First-principles data

According to PET-OMat-S (machine-learned potential), SrAuIn2Ge (space group I4mm) (+0.5% uniaxial strain along [110]) has an atomic volume of 25.4 Å³ per atom.